DFT results

DFT (r2SCAN) predicts that Pd2Pt3In2 in C2/m has a NN Pt–In separation of 2.75 Å, a smallest palladium–palladium separation d_min of 2.80 Å and a smallest platinum–platinum separation d_min of 2.81 Å.
DFT (r2SCAN) gives Rb₂Pt₃PuO₁₂ in R3̄m a NN Pt–O separation of 1.95 Å, a NN Pu–O separation of 1.99 Å and a NN Rb–O separation of 3.00 Å.
DFT (r2SCAN) gives V₅Si in Cmmm a smallest vanadium–vanadium separation d_min of 2.51 Å and a NN V–Si separation of 2.59 Å.
r2SCAN+rVV10 gives C₁₁H₁₇NO₅ in P2₁ a NN C–H separation of 1.09 Å, a NN C–N separation of 1.15 Å and a NN C–O separation of 1.21 Å.
r2SCAN+rVV10 predicts that C₁₂H₁₁N₃O₅ in P2₁ has a NN H–N separation of 1.01 Å, a NN C–H separation of 1.08 Å, a NN H–O separation of 1.09 Å, a NN O–N separation of 1.24 Å, a NN C–O separation of 1.25 Å and a NN C–N separation of 1.34 Å.
DFT (r2SCAN) gives TaNbRhCu in Pmmm a NN Rh–Cu separation of 2.77 Å and a NN Ta–Nb separation of 2.77 Å.
r2SCAN+rVV10 gives TaNi₂Te₂Se in P2₁/m a NN Ni–Se separation of 2.38 Å, a NN Ni–Te separation of 2.51 Å and a NN Ta–Se separation of 2.58 Å.
DFT (r2SCAN) gives Fe₃GaAl₂ in Pmmm a NN Fe–Ga separation of 2.56 Å and a NN Fe–Al separation of 2.57 Å.
DFT (r2SCAN) gives Sr₆Pt₂In in Immm a smallest platinum–platinum separation d_min of 2.91 Å, a NN Sr–Pt separation of 3.05 Å, a NN Pt–In separation of 3.25 Å and a NN Sr–In separation of 3.47 Å.
DFT (r2SCAN) gives Pd₂Pt₈Ga in C2/m a NN Pt–Ga separation of 2.67 Å, a smallest platinum–platinum separation d_min of 2.72 Å and a NN Pd–Pt separation of 2.74 Å.
DFT (r2SCAN) gives Sc₂NiRh in P4/mmm a NN Sc–Ni separation of 2.76 Å and a NN Sc–Rh separation of 2.76 Å.
r2SCAN+rVV10 predicts that tin tetraiodide (SnI₄) in P4̄3m has a NN Sn–I separation of 2.69 Å.
DFT (r2SCAN) predicts that Ca₃Rh₂Ga₃ in Pnma has a NN Rh–Ga separation of 2.46 Å, a NN Ca–Ga separation of 2.96 Å and a NN Ca–Rh separation of 3.06 Å.
DFT (r2SCAN) gives Fe6NiRh in Cmmm a smallest iron–iron separation d_min of 2.48 Å, a NN Fe–Ni separation of 2.49 Å and a NN Fe–Rh separation of 2.51 Å.
DFT (r2SCAN) predicts that Na5Au3 in I4/mcm has a smallest gold–gold separation d_min of 2.73 Å, a smallest sodium–sodium separation d_min of 2.73 Å and a NN Na–Au separation of 2.99 Å.
r2SCAN+rVV10 gives NpIBrF in R3m a NN Np–F separation of 2.42 Å, a NN Np–Br separation of 3.08 Å and a NN I–F separation of 3.27 Å.
DFT (r2SCAN) gives YPd₅Al₂ in I4/mmm a NN Pd–Al separation of 2.55 Å and a NN Y–Pd separation of 2.91 Å.
r2SCAN+U predicts that Ba2NdCu3O6 in P4/mmm has a NN Cu–O separation of 1.81 Å, a NN Nd–O separation of 2.48 Å and a NN Ba–O separation of 2.80 Å.
r2SCAN+rVV10 predicts that ZnInF₃ in Cmcm has a NN Zn–F separation of 2.02 Å and a NN In–F separation of 2.44 Å.
DFT (r2SCAN) gives Eu₃GdO₄Cl₄ in Pmm2 a NN Gd–O separation of 2.28 Å, a NN Eu–O separation of 2.30 Å, a NN Gd–Cl separation of 3.08 Å and a NN Eu–Cl separation of 3.09 Å.
DFT (r2SCAN) predicts that InZr5S8 in Cm has a NN Zr–S separation of 2.53 Å and a NN In–S separation of 3.10 Å.
DFT (r2SCAN) predicts that SrMg3Ag9 in C2/m has a NN Mg–Ag separation of 2.77 Å, a smallest silver–silver separation d_min of 2.81 Å and a NN Sr–Ag separation of 3.37 Å.
DFT (r2SCAN) gives SrMg₅P₄ in P3̄m1 a NN Mg–P separation of 2.55 Å and a NN Sr–P separation of 3.12 Å.
r2SCAN+rVV10 predicts that magnesium indium telluride (MgIn₂Te₄) in P4̄2m has a NN Mg–Te separation of 2.79 Å and a NN In–Te separation of 2.81 Å.
DFT (r2SCAN) gives FrP₃O₈ in P3̄ a NN P–O separation of 1.48 Å and a NN Fr–O separation of 3.14 Å.
DFT (r2SCAN) predicts that Cu3TaTeSe2S in Cm has a NN Ta–S separation of 2.31 Å, a NN Cu–S separation of 2.33 Å, a NN Ta–Se separation of 2.44 Å and a NN Cu–Te separation of 2.60 Å.
r2SCAN+U gives LiPuBr₃ in P2₁/m a NN Li–Br separation of 2.49 Å and a NN Pu–Br separation of 3.02 Å.
DFT (r2SCAN) predicts that TaNi6Sn in P4/mmm has a smallest nickel–nickel separation d_min of 2.54 Å, a NN Ta–Ni separation of 2.54 Å and a NN Ni–Sn separation of 2.59 Å.
DFT (r2SCAN) gives Zr₂CoRu in P4/mmm a NN Zr–Co separation of 2.79 Å and a NN Zr–Ru separation of 2.82 Å.
DFT (r2SCAN) gives YMg₃Ag₄ in P4/mmm a NN Mg–Ag separation of 2.87 Å and a NN Y–Ag separation of 3.03 Å.
DFT (r2SCAN) gives Ba2Ag3In2 in Cmcm a smallest silver–silver separation d_min of 2.74 Å, a NN Ag–In separation of 2.92 Å and a NN Ba–Ag separation of 3.37 Å.
DFT (r2SCAN) predicts that RhZn₅ in P6̄2m has a NN Rh–Zn separation of 2.64 Å and a smallest zinc–zinc separation d_min of 2.65 Å.